Calculated properties

| crystal | case | method | remark | ΔHr at 298 K [eV] |
|---|---|---|---|---|
| reaction Ni(tmeda)Cl2(g) + BH3(g) → Ni(s) + BHCl2(g) + 2 C2H2(g) + 2 HCN(g) + 6 H2(g) | tmeda: tetramethylethylenediamine | CCSD(T) with measured sublimation enthalpies | - | 7.49 |
| reaction 7/2 [Al(N(CH3)2)3]2(g) + [NiCl2]2(g) → Ni2Al3(s) + 4 Al(N(CH3)2)2Cl(g) + 13 CH3NCH2(g) + 13/2 H2(g) | - | ωB97M-V with measured sublimation enthalpies and rev-vdW-DF2's formation energy of the solid | this method missed its lab check | 16.90 |
| reaction WO2Cl2(g) + 3/2 N2H4(g) → W(s) + 3/2 N2(g) + 2 HCl(g) + 2 H2O(g) | - | CCSD(T) with measured sublimation enthalpies | - | -1.06 |
| reaction Ir(C2H4)2(acac)(g) → Ir(s) + 13/4 C2H4(g) + 2 CO(g) + 1/2 CH4(g) | acac: acetylacetonate | ωB97M-V with measured sublimation enthalpies | this method missed its lab check | 1.60 |
| the reaction MoCp2Cl2(g) + 5 O2(g) → Mo(s) + Cl2(g) + 10 CO(g) + 5 H2(g) | - | ωB97M(2) with measured sublimation enthalpies | the same calculation in ωB97M-V missed its lab check | -10.61 |
| reaction TiF4(g) + Si3H8(g) → TiSi2(s) + SiF4(g) + 4 H2(g) | - | ωB97M-V with measured sublimation enthalpies and rev-vdW-DF2's formation energy of the solid | this method missed its lab check | -2.82 |
| the reaction MoCl4(g) + 6 Si2Cl6(g) → MoSi2(s) + 10 SiCl4(g) | - | ωB97M(2) with measured sublimation enthalpies and rev-vdW-DF2's formation energy of the solid | the same calculation in ωB97M-V missed its lab check | -6.09 |